{"formula": "AsKNaRb", "sg": "P63mc, #186", "xc": "SevenNet-l3i5 (machine-learned potential)", "softest optical mode frequency at q = 0 (negative if unstable) [cm⁻¹]": 42.46}
{"formula": "IrRu4Ni3", "sg": "P2/m", "xc": "r2SCAN", "ΘD (elastic) [K]": 496.3}
{"formula": "Cu6Se", "sg": "R-3m, #166", "xc": "SevenNet-0 (machine-learned potential)", "remark": "doubtful: it relaxed to a cell whose proportions differ from the given one's by over 8%", "formation energy [eV per atom]": 0.11}
{"formula": "In4Y", "sg": "P21/m, #11", "xc": "r2SCAN", "remark": "doubtful: it includes the strain energy of another functional's geometry", "formation energy [eV per atom]": -0.37}